Formula & System & Method & Remark & Result \\
\hline
nitrogen vacancy (V_N) in the vicinity of the Si3N4/Si(111) interface & interface 2, depth 3.6 Å into a-Si3N4, 3 silicon neighbors & hybrid DFT (HSE06) & one site in one model; its rebonding leaves an atom further out short of a bond & total spin magnetic moment (q = +1) 0.00 μB; minimum Si–Si distance across the vacancy (q = +1) 2.54 angstrom \\
V_O near the a-ZrO2/a-Al2O3 interface & interface 1, depth 5.4 Å into a-ZrO2, 3 zirconium neighbors & hybrid DFT (HSE06) & one site in one model & total spin magnetic moment (q = 0) 0.00 μB; minimum Zr–Zr distance across the vacancy (q = 0) 3.25 angstrom \\
silicon atom replacing sulfur in a free-standing 1T-HfS2 monolayer & - & hybrid DFT (HSE06) & such sites, shapes and spins missed their lab check & net spin polarization N_↑ − N_↓ in the +2 charge state 0.0 μB; Si–S bond length to the nearest neighbor (q = +2) 2.33 angstrom; height of the Si atom above the outermost atomic plane (q = +2) 0.68 angstrom; Q_B(Si) at q = +2 0.54 e; net spin polarization N_↑ − N_↓ in the 0 charge state 0.0 μB; Si–S bond length to the nearest neighbor (q = 0) 2.23 angstrom \\
V_Si near the interface of SiO2 on the polar faces of 4H-SiC & 0.7 Å into the 4H-SiC from interface 1, the Si face, (0001), of 4H-SiC against SiO2, at a site bonded to 3 C + 1 O & hybrid DFT (HSE06) & one site in one model; the defect moves or rebonds away from this site & total spin magnetic moment (q = +1) 1 μB; minimum C–C distance across the vacancy (q = +1) 1.55 angstrom; max. Hirshfeld spin per atom (C, q = +1) 0.55 μB \\